Computed values

amorphous Si3N4 with NH2 and NH surface densities of 4.3 and 4.3 nm⁻², respectively, surface N atom (bonded to 2 H and Si, and to Zr of the adsorbate; donating 2 H bonds to N; 0.8 Å below the adsorbate-free surface's top heavy atom) beside intact adsorbed ZrCp(NMe2)3, surface concentration Γ = 0.86 nm⁻²
functional: r²SCAN+rVV10
remark: one small patch, and a learned potential made the glass; the surface is metastable, as it has a lower form; partly dissociated, with a bond stretched by over 18%; a bond of the surface opens
shortest N–H bond: 1.02 angstrom
length of the longest nitrogen–hydrogen bond: 1.04 angstrom
bond distance R(N–Si): 1.77 angstrom
interatomic distance of the N-Zr bond (substrate to adsorbate): 2.39 angstrom
H···N length of the shortest donated hydrogen bond: 1.77 angstrom